Computed values

[SevenNet-l3i5 (machine-learned potential)] praseodymium oxysulfide in P3̄m1, no. 164: volume per atom = 19 A^3/atom
[HSE06+D3(BJ)] sulphur in C222₁, no. 20: calculated smallest direct gap = 2.846 eV